Calculated properties

Within ωB97M-V//ωB97X-D3(BJ), dissociative electron capture by gaseous SnHF to give SnF + H⁻ (remark: not checked against measurements) is found to have a thermochemical reaction threshold ΔE(0 K) of 1.78 eV.